DFT results

Calculations on Cd2SSe (space group P3m1) (+1% uniaxial strain along [0001]) with DFT (LDA) yield a calculated minimum direct energy gap of 0.564 eV.